{"formula": "ZrNbMn4", "sg": "P-3m1, #164", "case": "(10-10) face, thickness t = 4.2 Å", "xc": "PBEsol", "specific surface energy [J/m^2]": 2.89}
{"formula": "LaAuSb", "sg": "P63/mmc, #194", "case": "Bi-for-Sb substitution, 1/12 substitution", "xc": "BLYP+D3(BJ)", "remark": "doubtful: it includes the strain energy of another functional's geometry", "substitutional energy [eV]": 0.42}
{"formula": "6R-tantalum(IV) selenide", "case": "Zr-for-Ta substitution (site 1 of 2), 1/8 substitution", "xc": "MACE-MPA-0 (machine-learned potential)", "remark": "doubtful: it includes the strain energy of another functional's geometry", "substitutional energy [eV]": -1.36}
{"formula": "AgBrCl", "case": "neutral missing Ag atom in a sheet, 36-site supercell", "xc": "BEEF-vdW", "average DOS within approximately ±0.4 eV of the Fermi level [states/eV per atom]": 0.729}